CaRh2Al10 (Cmcm) by r²SCAN -> occupation n_4d per Rh atom 8.5, occupied Rh 4d band center relative to the Fermi level -3.68 eV, occupation n_3p per Al atom 2.2, occupied Al 3p band center relative to the Fermi level -4.21 eV
triclinic Ag4Au5Pd (P-1, no. 2) by r²SCAN -> occupation n_4d per Pd atom 9.5, occupied Pd 4d band center relative to the Fermi level -2.21 eV, occupation n_4d per Ag atom 9.9, occupied Ag 4d band center relative to the Fermi level -4.64 eV, occupation n_5d per Au atom 9.8, occupied Au 5d band center relative to the Fermi level -4.31 eV
ZrPt3Si2 (C2/m) by r²SCAN -> occupation n_4d per Zr atom 3.0, occupied Zr 4d band center relative to the Fermi level -2.93 eV, occupation n_5d per Pt atom 9.0, occupied Pt 5d band center relative to the Fermi level -4.54 eV, occupation n_3p per Si atom 2.9, occupied Si 3p band center relative to the Fermi level -4.90 eV
orthorhombic AlInLa2 (Imm2, no. 44) by r²SCAN -> occupation n_5p per In atom 2.1, occupied In 5p band center relative to the Fermi level -1.74 eV, occupation n_3p per Al atom 2.0, occupied Al 3p band center relative to the Fermi level -1.64 eV
monoclinic Cs2HfLa2S6 (C2/m, no. 12) by r2SCAN+rVV10 -> occupation n_3p per S atom 4.8, normalized first moment of the occupied S 3p projected density of states about the VBM -1.28 eV
C6H16Br6N4O4Re (P-1) by r2SCAN+rVV10 -> occupation n_2p per C atom 2.4, normalized first moment of the occupied C 2p projected density of states about the VBM -6.02 eV, occupation n_2p per O atom 5.0, normalized first moment of the occupied O 2p projected density of states about the VBM -5.18 eV, occupation n_4p per Br atom 5.4, normalized first moment of the occupied Br 4p projected density of states about the VBM -2.06 eV
LaPdAl4 (Cmcm) by r²SCAN -> occupation n_3p per Al atom 2.1, occupied Al 3p band center relative to the Fermi level -3.21 eV
monoclinic C13H9BF2N2S (Cc, no. 9) by r2SCAN+rVV10 -> occupation n_2p per N atom 3.5, normalized first moment of the occupied N 2p projected density of states about the VBM -5.49 eV, occupation n_3p per S atom 3.7, normalized first moment of the occupied S 3p projected density of states about the VBM -3.50 eV, occupation n_2p per F atom 5.5, normalized first moment of the occupied F 2p projected density of states about the VBM -4.64 eV
monoclinic B2F8Ge (C2/m, no. 12) by r2SCAN+rVV10 -> occupation n_4s per Ge atom 1.9, normalized first moment of the occupied Ge 4s projected density of states about the VBM -3.58 eV, occupation n_4p per Ge atom 0.7, normalized first moment of the occupied Ge 4p projected density of states about the VBM -3.94 eV, occupation n_2p per B atom 0.8, normalized first moment of the occupied B 2p projected density of states about the VBM -5.03 eV
monoclinic C5H4CuNS (C2/c, no. 15) by r2SCAN+rVV10 -> occupation n_2p per C atom 2.6, normalized first moment of the occupied C 2p projected density of states about the VBM -6.29 eV, occupation n_3p per S atom 4.5, normalized first moment of the occupied S 3p projected density of states about the VBM -4.13 eV
monoclinic AgHgO8S2 (C2/m, no. 12) by r²SCAN -> occupation n_2p per O atom 4.9, normalized first moment of the occupied O 2p projected density of states about the VBM -3.54 eV
monoclinic AuIn2 (P2_1/m, no. 11) by r²SCAN -> occupation n_5d per Au atom 9.6, occupied Au 5d band center relative to the Fermi level -5.14 eV, occupation n_5s per In atom 1.3, occupied In 5s band center relative to the Fermi level -5.11 eV, occupation n_5p per In atom 1.9, occupied In 5p band center relative to the Fermi level -3.88 eV
Sr3Fe2O8 (R-3m) by r2SCAN+U -> occupation n_3d per Fe atom 5.7, normalized first moment of the occupied Fe 3d projected density of states about the VBM -5.39 eV, occupation n_2p per O atom 5.0, normalized first moment of the occupied O 2p projected density of states about the VBM -2.95 eV
Li2TlInCl6 (R-3) by r2SCAN+rVV10 -> occupation n_3p per Cl atom 5.5, normalized first moment of the occupied Cl 3p projected density of states about the VBM -1.61 eV
triclinic AgLaO8W2 (P-1, no. 2) by r²SCAN -> occupation n_4d per Ag atom 9.8, normalized first moment of the occupied Ag 4d projected density of states about the VBM -1.95 eV, occupation n_5d per La atom 1.0, normalized first moment of the occupied La 5d projected density of states about the VBM -4.57 eV, occupation n_4f per La atom 0.2, normalized first moment of the occupied La 4f projected density of states about the VBM -3.31 eV
rhombohedral AlAsBa2Pd6 (R-3m, no. 166) by r²SCAN -> occupation n_5p per Ba atom 6.0, occupied Ba 5p band center relative to the Fermi level -13.43 eV, occupation n_4d per Pd atom 9.5, occupied Pd 4d band center relative to the Fermi level -2.49 eV, occupation n_3p per Al atom 2.2, occupied Al 3p band center relative to the Fermi level -2.40 eV
monoclinic C2La2Se (C2/c, no. 15) by r²SCAN -> occupation n_5d per La atom 1.8, occupation n_4f per La atom 0.2, occupied La 4f band center relative to the Fermi level -2.30 eV, occupation n_2p per C atom 3.0, occupation n_4p per Se atom 4.6, occupied Se 4p band center relative to the Fermi level -3.39 eV
orthorhombic Ba2BiGe2 (Cmmm, no. 65) by r2SCAN+rVV10 -> occupation n_5p per Ba atom 6.0, occupied Ba 5p band center relative to the Fermi level -13.75 eV, occupation n_4s per Ge atom 1.6, occupied Ge 4s band center relative to the Fermi level -8.18 eV, occupation n_4p per Ge atom 3.2, occupation n_6s per Bi atom 1.8
monoclinic O10Pb2Se3V (P2_1/c, no. 14) by r2SCAN+U -> occupation n_6s per Pb atom 1.9, normalized first moment of the occupied Pb 6s projected density of states about the VBM -6.09 eV, occupation n_6p per Pb atom 0.9, normalized first moment of the occupied Pb 6p projected density of states about the VBM -3.94 eV, occupation n_3d per V atom 3.0, normalized first moment of the occupied V 3d projected density of states about the VBM -3.07 eV
orthorhombic AcF11Np2 (Ibam, no. 72) by r2SCAN+U -> occupation n_6d per Ac atom 0.8, normalized first moment of the occupied Ac 6d projected density of states about the VBM -4.04 eV, occupation n_5f per Ac atom 0.3, normalized first moment of the occupied Ac 5f projected density of states about the VBM -3.44 eV, occupation n_6d per Np atom 1.1, normalized first moment of the occupied Np 6d projected density of states about the VBM -4.29 eV
Sc6MoSb2 (P-62m) by r²SCAN -> occupation n_5p per Sb atom 4.1, occupied Sb 5p band center relative to the Fermi level -3.19 eV
orthorhombic Pt3Sr2Zn4 (Cmce, no. 64) by r²SCAN -> occupation n_5d per Pt atom 9.4, occupied Pt 5d band center relative to the Fermi level -3.17 eV, occupation n_3d per Zn atom 10, occupied Zn 3d band center relative to the Fermi level -7.38 eV
monoclinic Ni4P4V3 (Pm, no. 6) by r²SCAN -> occupation n_3d per V atom 4.0, occupied V 3d band center relative to the Fermi level -2.28 eV, occupation n_3d per Ni atom 8.8, occupied Ni 3d band center relative to the Fermi level -2.87 eV, occupation n_3p per P atom 3.8, occupied P 3p band center relative to the Fermi level -5.12 eV
cubic Cu8S5Se (F-43m, no. 216) by r²SCAN -> occupation n_3d per Cu atom 9.6, occupied Cu 3d band center relative to the Fermi level -2.32 eV, occupation n_4p per Se atom 4.9, occupied Se 4p band center relative to the Fermi level -3.06 eV, occupation n_3p per S atom 4.9, occupied S 3p band center relative to the Fermi level -4.17 eV
monoclinic CsPbTl (Cm, no. 8) by r²SCAN -> occupation n_6s per Pb atom 1.7, occupied Pb 6s band center relative to the Fermi level -8.15 eV, occupation n_6p per Pb atom 2.6, occupied Pb 6p band center relative to the Fermi level -1.85 eV
La2CrSbO7 (Imma) by r2SCAN+U -> occupation n_5s per Sb atom 0.7, normalized first moment of the occupied Sb 5s projected density of states about the VBM -9.39 eV, occupation n_5p per Sb atom 1.1, normalized first moment of the occupied Sb 5p projected density of states about the VBM -6.09 eV, occupation n_2p per O atom 4.9, normalized first moment of the occupied O 2p projected density of states about the VBM -3.61 eV
hexagonal AuCuSb2Sr2 (P-6m2, no. 187) by r2SCAN+rVV10 -> occupation n_5p per Sb atom 4.5, occupied Sb 5p band center relative to the Fermi level -3.15 eV
orthorhombic Ag8AlMg2 (Immm, no. 71) by r²SCAN -> occupation n_4d per Ag atom 9.9, occupied Ag 4d band center relative to the Fermi level -5.15 eV, occupation n_3p per Al atom 2.9, occupied Al 3p band center relative to the Fermi level -3.13 eV
LaAu3Al2 (Cmmm) by r²SCAN -> occupation n_3p per Al atom 2.5, occupied Al 3p band center relative to the Fermi level -3.56 eV
triclinic B6O16Si2Sr3 (P-1, no. 2) by r²SCAN -> occupation n_3p per Si atom 0.9, normalized first moment of the occupied Si 3p projected density of states about the VBM -4.93 eV, occupation n_2p per B atom 1.1, normalized first moment of the occupied B 2p projected density of states about the VBM -5.25 eV, occupation n_2p per O atom 5.0, normalized first moment of the occupied O 2p projected density of states about the VBM -2.93 eV
tetragonal CaGe2Rh4 (P4_2/mnm, no. 136) by r²SCAN -> occupation n_4d per Rh atom 8.4, occupied Rh 4d band center relative to the Fermi level -2.64 eV, occupation n_4s per Ge atom 1.4, occupied Ge 4s band center relative to the Fermi level -9.40 eV, occupation n_4p per Ge atom 2.9, occupied Ge 4p band center relative to the Fermi level -3.64 eV
tetragonal Ir5La8Ni (I-4, no. 82) by r²SCAN -> occupation n_5d per La atom 2.1, occupied La 5d band center relative to the Fermi level -2.38 eV, occupation n_4f per La atom 0.2, occupied La 4f band center relative to the Fermi level -1.95 eV, occupation n_3d per Ni atom 8.9, occupied Ni 3d band center relative to the Fermi level -1.53 eV